First-principles data

Within r²SCAN+rVV10 shifted to the HSE06 gap, K3US4 (P2/c) is found to have a refractive index at 589 nm (along a) of 2.11, a refractive index at 589 nm (along b) of 2.20 and a refractive index at 589 nm (perpendicular to the ab plane) of 2.26.
KSrBiCl6 (P-31c) was studied in r²SCAN+rVV10 shifted to the HSE06 gap, where its refractive index at 589 nm (across c) equals 1.83 and its refractive index at 589 nm (along c) equals 1.80.